First-principles data

TiSnPtS₆ in Cm was studied in hybrid DFT (HSE06) (remark: doubtful: it includes the strain energy of another functional's geometry), where its formation energy equals -0.7 eV/atom.
Within PET-OMat-S (machine-learned potential), ordered ScSi₁.₅Ge₁.₅ in C2/m is found to have a formation energy of -0.3 eV/atom.
Within DFT (r2SCAN), Co7Pd2Ni5 in P3m1 (remark: doubtful: it includes the strain energy of another functional's geometry) is found to have a formation energy of 0.1 eV/atom.
Within rev-vdW-DF2, PbTe3 in P4/nmm (remark: doubtful: it includes the strain energy of another functional's geometry) is found to have a formation energy of -0.1 eV/atom.